Simulation summary

At the r2SCAN with HSE06 band edges level, Zr-site Ca in ordered Hf0.5Zr0.5O2 (space group P-1, no. 2) (an ordered alloy, with the pure elements as reservoirs) (remark: not checked against measurements) shows an energy of defect formation with the Fermi level at the gap centre of 3.61 eV and a ground-state defect charge for EF − EV = Eg/2 of -2 e. At the r2SCAN+rVV10 level, a bilayer of WSiGeN4 (N-Si-N-W-N-Ge-N from the bottom) in AbBcBbA BaAcAaB stacking (sites lettered from the bottom, anions in capitals) (remark: not checked against measurements) shows a potential step (top vacuum minus bottom vacuum) of -1073.6 mV and a net electron gain of the top layer from the bottom layer of 1.76 ×10¹² cm⁻². At the transition-state theory on RPBE level, a Si adatom on Fe(100) (remark: the same calculation in r2SCAN+rVV10 missed its lab check on barriers) shows a hopping rate per path in the easiest direction at 25 °C of 0.00054 s⁻¹, a hopping rate per path in the easiest direction at 100 °C of 0.91 s⁻¹, a hopping rate per path in the easiest direction at 250 °C of 4300 s⁻¹ and a hopping rate per path in the easiest direction at 400 °C of 470000 s⁻¹. According to r2SCAN ΔSCF on r2SCAN+rVV10 geometries, a surface N atom (bonded to 3 Ga, and to Ga of the adsorbate; level with the adsorbate-free surface's top heavy atom) beside intact adsorbed GaMe3 on GaN(10-10) (clean surface) (coverage 1.01 per nm²) (remark: its lab check passed, but had no case like this; at best metastable, as a reacted form is lower) has a N 1s core-level binding energy (CLBE, from the surface's pre-adsorption vacuum level, aligned to one measured peak) of 401.62 eV, a N 1s binding energy shift relative to the substrate peak of -0.17 eV, an initial-state part of BE(N 1s) − BE(substrate N 1s) of -0.25 eV and a final-state term of ΔEB(N 1s) relative to the substrate peak of 0.08 eV. According to GGA-PBEsol, the band of the antisymmetric N-C stretch of CH3 bonded to N (mixed with the rock of CH3 bonded to N; one mode per cell) at the reacting site after the step SiMe3(NMe2) → SiMe3* + NMe2* on clean monoclinic HfO2(-111) surface (1.3 nm² cell) (remark: not checked against measurements; the product may have lower forms; rough, from few k-points) has an infrared band strength per cell, summed over the two in-plane axes of 15 km/mol. According to harmonic transition-state theory on RPBE//rev-vdW-DF2, the reaction AlCl3* → AlCl2* + Cl* on Al-terminated γ-TiAl(110) precovered with 8.8 Cl per nm² (1.37 nm² cell) (remark: the layer has a lower arrangement that the search missed; the surface itself rearranges; the layer rearranges into a higher form than its reference, and a lower one may exist; the search may have missed a lower arrangement of the layer; may include a further rebuilding of the surface; the layer is metastable; only an estimate, as no saddle converged; may be too fast, as any rise to the separated fragments isn't counted) has a log₁₀ of the reaction probability per gas-surface collision at 300 °C, without blocking by the layer of -27.1. According to PBEsol with a finer k-mesh on r2SCAN+rVV10 geometries, a shorted capacitor of wurtzite Al0.67Sc0.33N (0001) between Ru(0001) electrodes (10 cation planes thick, ordered alloy with zigzag chains of the rarer cation, hcp Ru strained to fit the film, abrupt single-domain model) (remark: the same calculation in HSE06 missed its lab check) has a Φn (P pointing away from the interface) of 1.16 eV, an EC − EF at the interface that the polarisation points towards of 1.44 eV, a depth of the valence-band maximum below the electrode Fermi level (P away from the interface) of 1.68 eV and an EF − EV at the interface that the polarisation points towards of 1.40 eV. According to rev-vdW-DF2, the band of the O-H stretch of hydrogen-bonded OH bonded to Hf and Si (one mode per cell) at the reacting site after the step O-Hf(C5H5)(OH)2* + H2O → O-Hf(OH)3* + CpH (earlier: HfCp(NMe2)3 binds at O-H and loses NMe2 as HNMe2, then H2O replaces the grafted group's NMe2 with OH, releasing HNMe2 (twice)) on α-cristobalite SiO2(101) surface with 4.9 single silanol groups per nm² (1.6 nm² cell) (remark: such values missed their lab check in r2SCAN+rVV10; the product may have lower forms) has a harmonic frequency of 3295 cm^-1.